* BaSr2GaO [P4/mmm]: r2SCAN+rVV10 resistivity–mean free path product along the worst axis 65.9 ×10⁻¹⁶ Ω m²
* La₃NpO₈ [Cmcm, no. 63]: DFT-r2SCAN shortest Np–O bond length 1.98 Å, shortest La–O bond length 2.36 Å